B1 cadmium(II) oxide; r²SCAN; bulk modulus K 150 GPa; vs experiment: bulk modulus = 148 GPa (monteponite, isothermal)
PbGeCSi (space group P3m1, No. 156), -1.2% biaxial strain in the (0001) plane; PBEsol; calculated band gap 0.00 eV
CdZnSn2O6 (space group R3, No. 146), R3 order with 77% unlike pairs; PBE; heat of formation -1.43 eV atom⁻¹
RuBr3 (space group P63/mcm), -2.4% biaxial strain in the (0001) plane; PBE+D3(BJ); N(E) within ~0.2 eV of E_F 0.719 states/eV per atom; strain-induced change in total energy 4.322 meV per atom; direction-averaged in-plane stress σ_ip (positive for tension) -1.008 GPa
Ga5PAs4 (space group R3m, No. 160), +1.5% biaxial strain in the (0001) plane, other dimensions held; PBE+D3(BJ); reciprocal of the direction-averaged inverse hole effective mass 0.085 mₑ
Cd3ZnS2Se2 (space group I4/mmm, No. 139); LAK (remark: doubtful: it includes the strain energy of another functional's geometry); heat of formation -0.67 eV atom⁻¹
ZrSn3Se8 (space group R-3m, No. 166); PBEsol; heat of formation -0.54 eV atom⁻¹
In3PAsBi (space group Pm, No. 6), +0.8% biaxial strain in the (001) plane; PBE; volume 32.1 Å³/atom
WIrO6 (space group P4/mmm, No. 123), +0.5% biaxial strain in the (100) plane; PBE; N(E) within ~0.2 eV of E_F 0.408 states/eV per atom; strain-induced change in total energy 0.730 meV per atom; direction-averaged in-plane stress σ_ip (positive for tension) 1.945 GPa
Fe3Co2Ni7 (space group Pmm2, No. 25), +3.6% biaxial strain in the (001) plane; MACE-MPA-0 (machine-learned potential); strain-induced change in total energy 19.34 meV per atom; direction-averaged in-plane stress σ_ip (positive for tension) 7.033 GPa
Ga7P3Sb4 (space group Imm2, No. 44); PET-OMat-S (machine-learned potential); minimum optical phonon frequency ω_min at the Γ point (imaginary modes negative) 39.15 1/cm
Hf2ZrTi2N5 (space group R-3m, No. 166); MACE-MPA-0 (machine-learned potential) (remark: without LO-TO splitting); highest Γ-point phonon frequency 494 1/cm